(-111)-oriented monoclinic HfO2 after surface hydroxylation (2.3 × 10¹⁴ terminal and 2.3 × 10¹⁴ bridging OH groups/cm²), O atom (bonded to C and Ti, and to Hf of the surface; one of 3 alike) of intact adsorbed Ti(OMe)4, coverage = 0.76/nm2 | r2SCAN on r2SCAN+rVV10 geometries (remark: a bond of the surface opens) | O Bader charge (ground state): -1.20 e | Bader atomic charge q(O) in the core-hole final state, hole charge counted: -0.73 e | extra electrons in the adsorbate's Bader volumes with the core hole relative to the ground state (overestimate of charge transfer): 0.20 | range of initial-state O 1s core-level shifts among like atoms (max − min): 0.52 eV
EtOH adsorbed on Ge(111), with one H on each top Ge atom, molecular adsorbate, areal density 0.80 nm⁻² | r2SCAN+rVV10 | min. nonbonded d(H···H), adsorbate-surface: 2.05 Å
the reaction NiCp(NO)* → Ni(Cp)* + NO* on Al-terminated Ni2Al3(10-11) | rev-vdW-DF2 (remark: this method missed its lab check; it probably has a faster way to split; only an estimate, as no saddle converged; further bonds break past the saddle) | activation energy from the adsorbed reactant: 0.33 eV | saddle-point energy with respect to the gaseous reactant: -2.92 eV
gaseous Rh(dmae), name: (2-dimethylaminoethoxo)rhodium | CCSD(T)//ωB97X-D3(BJ) (remark: not checked against measurements; a ground state's spin is unsure) | VIE: 6.43 eV | adiabatic ionization energy: 6.18 eV | EA (adiabatic): 0.49 eV | negative-ion vertical detachment energy: 0.69 eV
gaseous Ru(C6H8)(C6H6) (C6H8 has SMILES C1=CCCC=C1), from the crystal with space group P212121, 4 formula units per primitive cell | rev-vdW-DF2 | lowest harmonic wavenumber: 14 cm⁻¹
a-In-Zn-O (cation ratio In:Zn = 1:5), O atom (bonded to 4 Zn at 1.92 to 2.06 Å), quenched structure 6, no defects | r2SCAN (remark: such values missed their lab check; a learned potential made the glass; the sign means little, as η is near 1) | ¹⁷O quadrupole coupling constant (C_Q): -2.23 MHz | EFG asymmetry parameter η: 0.99
F-terminated wurtzite ZnO(10-10) with 11.9 F/nm², ligand transfer F* + B(NMe2)3 → NMe2* + BF(NMe2)2, which hands NMe2 to a top Zn atom (originally bonded to 4 F and 1 O), lateral cell area of 1.34 nm² | HSE06-D3(BJ)//r2SCAN+rVV10 (remark: not checked against measurements; its electronic state is in doubt; the surface is metastable, as it has a lower form) | adsorption energy before reaction (negative if bound): -0.63 eV
hexagonal La2O3 (P-3m1), antimony on the lanthanum site (SbLa), net magnetization 0 μB (q = 0), 1 μB (q = -1) | DD-r2SCAN (remark: one charge is never the lowest (negative U); the host also self-traps holes; such values missed their lab check) | PL FWHM (0 K, hole capture, initial charge -1): 0.48 eV
cleavage of the Si–O bond by aqueous F⁻ in the SiF3-OSi(OH)3 cluster model of SiO2, 1 M etchant, 4 more waters treated explicitly, associative channel | B3LYP-D4/C-PCM (remark: this method missed its lab check) | Gibbs free energy increase at 25 °C between the two points that define the ωB97M-V barrier: 42.1 kJ mol⁻¹
AlN, zinc on the aluminum site adjacent to an aluminum vacancy defect (ZnAl–VAl), charge -1, spin 3/2, about Cs symmetry, nucleus: Al with 4 N at 1.87 to 1.89 Å, 3.75 Å from the atom with the most spin, mean of 2 alike | DD-PBE0 on HSE06 geometries | ²⁷Al nuclear quadrupole coupling constant (NQCC): -3.18 MHz | spin-up minus spin-down electron count in the atom's Voronoi cell: 0.000 electrons
orthorhombic ordered Mg0.5Zn0.5O (Pmc2_1), tungsten on the zinc site (WZn), ordered alloy | HSE06 (remark: spin-orbit coupling matters here, and is left out; less sure for a partly filled d or f shell; the host's gap may be too narrow) | charge-state transition level (3+/4+) referenced to the VBM: 1.10 eV | charge-state transition level (3+/4+) under the CBM: 2.76 eV | charge-state transition level (2+/3+) referenced to the VBM: 2.02 eV | charge-state transition level (2+/3+) under the CBM: 1.85 eV
orthorhombic P (Cmce), black phosphorus structure, a < c < b, uniaxial tension along [100], other stresses relaxed | rev-vdW-DF2 (remark: not checked against measurements; in r2SCAN+rVV10 an instability sets in before the peak) | engineering strain corresponding to the ideal tensile strength: 23.6 %
zinc blende AlN co-doped with 12.5% Mg and 12.5% Zr on the cation sites, no applied stress, one SQS realization with cell contents Al36Mg6Zr6N48 | PBEsol (remark: not checked against measurements) | energy referenced to the wurtzite polymorph: 109.5 meV per formula unit
a single Y adatom on Pd(100) | transition-state theory on RPBE with PBEsol's prefactor (remark: the same calculation in r2SCAN+rVV10 missed its lab check on barriers; the program warned about an electronic state; the slab's magnetism may be an artefact; the prefactor is assumed, and may be tenfold off) | site-exchange rate per path with a top-layer atom, 25 °C: 2.2 s⁻¹ | site-exchange rate per path with a top-layer atom, 100 °C: 560 s⁻¹ | site-exchange rate per path with a top-layer atom, 250 °C: 320000 s⁻¹ | site-exchange rate per path with a top-layer atom, 400 °C: 1.1e+07 s⁻¹
isolated Pd adatom on the clean (010) surface of NiSi (space group Pnma, shortest axis b) | r2SCAN+rVV10 (remark: this method missed its lab check on metal adatoms; the thin slab distorts; the surface is metastable, as it has a lower form) | adsorption energy relative to the free atom (negative = bound): -5.341 eV
cubic Ir (Fm-3m), freestanding (111) thin film (t = 3.11 nm), slab of 14 atomic layers, ordered N adlayer (7.8 atoms/nm²) on the top surface | PBEsol + non-self-consistent spin-orbit coupling on rescaled r2SCAN geometries | DOS(E_F) normalised by the number of atoms in the conductor: 0.955 states/(eV atom)
rhombohedral Pb2ZrTiO6 (R3m), lithium on the lead site (LiPb), site 3a, first coordination shell 9 × O, average site–O distance 2.77 Å | HSE06 (remark: this charge state isn't settled) | d_NN(Li–O) at q = +3: 1.98 Å | off-center displacement of Li (charge state +3): 0.47 Å | d_NN(Li–O) at q = -1: 1.94 Å | off-center displacement of Li (charge state -1): 0.70 Å
cubic Cu2O (Pn-3m), hydrogen in an interstitial position (H_i), μ_tot(q = 0) = 1 μB, μ_tot(q = -1) = 0 μB, q = -1 in a metastable atomic configuration | HSE06 (remark: from an extrapolated curve; such barriers missed their lab check, and real ones can be far lower) | classical hole trapping barrier from configuration-coordinate potential energy curves, defect charge -1 before capture: 2.44 eV
monoclinic Ga2O3, indium on the gallium site adjacent to an oxygen vacancy defect (InGa–VO), charge +1, spin 1/2, on the Ga site with 4 O at a mean 1.84 Å and the O site with 3 Ga at a mean 1.91 Å, about Cs symmetry, nucleus: Ga with 5 O at 1.90 to 2.03 Å, 3.31 Å from the atom with the most spin, mean of 2 alike | DD-PBE0 on HSE06 geometries (remark: this charge is never the stable one; the isotropic part lacks core polarization) | isotropic hyperfine parameter a(⁶⁹Ga): 45.9 MHz | Ga-69 dipolar hyperfine constant A_dip (A∥ = A_iso + 2A_dip): 7.96 MHz
OH-terminated α-cristobalite SiO2(101) bearing 4.9 single Si–OH groups per square nanometer, C atom (in C12H31GaN3; bonded to 2 H, N and C; C-N 1.49 Å, C-C 1.51 Å; one of 2 alike) of reacted Ga(NEt2)3 (turned into C12H31GaN3 (with H from the slab, on O)), coverage = 0.61/nm2 | HSE06 ΔSCF on r2SCAN+rVV10 geometries (remark: its lab check passed, but had no case like this; other products may be lower) | C 1s binding energy (referenced to the vacuum level of the adsorbate-free surface, calibrated to one measured line): 291.82 eV
Mo(CO)6 on Si-terminated tetragonal MoSi2(112) with 4.8 preadsorbed I atoms per nm², simulation cell of 1.65 nm² in the surface plane | optB88-vdW//rev-vdW-DF2 (remark: the same calculation in rev-vdW-DF2 missed its lab check on clean surfaces) | adsorption energy, with more negative values meaning stronger binding: -0.51 eV
bilayer of H-WSeTe (Se-W-Te from the bottom) on H-WSeTe (Te-W-Se from the bottom) in AbA BaB stacking, registry given bottom first, anions in caps | rev-vdW-DF2 with spin-orbit coupling (remark: not checked against measurements) | E_v(Γ) vs. top-surface vacuum level: -4.319 eV | layer-projected weight of the valence band maximum (VBM) on layer 1 from the bottom: 50 % | layer-projected weight of the valence band maximum (VBM) on layer 2 from the bottom: 50 % | conduction band minimum at 0.58 of the way along Γ–K relative to the top vacuum level: -3.547 eV | contribution of layer 1 from the bottom to the conduction band minimum: 50 % | contribution of layer 2 from the bottom to the conduction band minimum: 50 %
cubic ordered Mg0.75Cd0.25Te (P-43m), phosphorus in an interstitial position (P_i), ordered alloy | DD-RSH-CAM (remark: a lower state may be missing; the guest may have taken a host atom's site; this method missed its lab check) | highest stable charge q: 3 e
hexagonal SiC (P6_3mc), 6H, uniaxial tensile stress along [0001] | PBEsol | true stress σ at a tensile strain of 15%: 48.2 GPa | true stress σ at a tensile strain of 17.5%: 47.3 GPa | true stress σ at a tensile strain of 20%: 42.7 GPa